{"compound": "clean (100) face of TiN versus amorphous Si₃N₄ carrying 4.3 NH₂ and 4.3 NH groups per square nanometer", "system": "initial uptake of hydridodimethylaluminium with no inhibitor, precursor supplied at 10 Pa", "method": "transition-state theory on r2SCAN+rVV10 (no better than guessing on published processes)", "remark": "this method missed its lab check on sticking probabilities; first steps on ideal surfaces, not a film's selectivity; one patch of a glass that a learned potential made; the slab has a lower form; this approach missed its lab check on selectivity; uptake on Si3N4 may be too high; uptake on TiN(100) may be too high", "log₁₀ of the uptake-rate ratio of TiN(100) to Si₃N₄ at 150 °C": 0.0, "log₁₀ of the uptake-rate ratio of TiN(100) to Si₃N₄ at 250 °C": 0.0, "log₁₀ of the uptake-rate ratio of TiN(100) to Si₃N₄ at 350 °C": 0.0}